When MnNb₈(100) (space group I4/mmm) (t_film = 19.3 Å) is calculated with HSE06, the electron work function is 3.74 eV.
We ran r²SCAN on NiRh(100) (space group I4₁/amd) (t_film = 3.6 Å) (remark: doubtful) and found that its electron work function is 4.81 eV.
We ran v2-sregTM on AgTiZr(100) (space group I4mm) (t_film = 9.3 Å) and found that its electron work function is 3.55 eV.
When Al₃AgSc₃Ge₂(101̄0) (space group P6̄2m) (t_film = 5.8 Å) is calculated with HSE06, the electron work function is 3.39 eV.
When the (111) surface of TiRh3 (space group Pm-3m) (6.6 Å film) is calculated with HSE06, the electron work function is 4.68 eV.
We ran LDA on In₃Au₂PtY₃(101̄0) (space group P6̄2m) (t_film = 13.3 Å) and found that its electron work function is 3.72 eV.
When the (010) surface of SrPt2SnAs (space group P21/m) (8.9 Å film) is calculated with PBEsol, the electron work function is 4.05 eV.
We ran HISS on ordered Sr₀.₂₅Ca₀.₇₅Cu(112̄0) (space group P3m1) (t_film = 10.4 Å) and found that its electron work function is 2.93 eV.
We ran r²SCAN on Ir₅MoTi₄(110) (space group P4/mmm) (t_film = 4.0 Å) and found that its electron work function is 4.46 eV.
We ran HSE06 on AuPd₄W(110) (space group Pmmm) (t_film = 4.5 Å) and found that its electron work function is 4.95 eV.
When MnTiSc₂Si₂(001) (space group P4̄m2) (t_film = 21.1 Å) is calculated with r²SCAN (remark: doubtful), the electron work function is 2.94 eV.
We ran PBEsol on the (110) surface of Ba3MgAg2 (space group P4/mmm) (8.6 Å film) and found that its electron work function is 2.53 eV.